r²SCAN+rVV10 predicts that Li3ScTiV3Co5Ge5 (Imm2) has a volume of 12.6 Å3/atom.
r²SCAN+rVV10 gives Cd1 Ga1 In1 N4 Sn1 (Pc) a volume of 14.3 Å3/atom.